Simulation summary

compound & space group & method & energy offset ΔE to the next same-spin valence band [eV] \\
\hline
Rb$_{2}$MnSeS$_{2}$ & C2/m & r²SCAN+rVV10 & 0.00 \\
U2TaS6 & P21/c & r2SCAN & 0.00 \\
Na$_{2}$BaOsO$_{5}$ & Immm & r2SCAN & 0.05 \\
Ca$_{2}$Ag$_{3}$RuO$_{6}$ & C2/m & r2SCAN & 0.01 \\
SrCrU$_{2}$N$_{5}$ & Immm & r2SCAN & 0.19 \\
BaGd2PdO5 & P4/mbm & r2SCAN & 0.00 \\
Ni2Al2Se5 & P-3m1 & r²SCAN+rVV10 & 0.00 \\
CuCrHfS$_{4}$ & Cm & r2SCAN & 0.00 \\